Calculated properties

SOGGA11 predicts that Lu4HfZrN6 (space group C2/m) (remark: doubtful: it includes the strain energy of another functional's geometry) has a Lu2HfN3–Lu2ZrN3 mixing energy (P-3m1 endmembers as reference) of -0.763 meV per atom.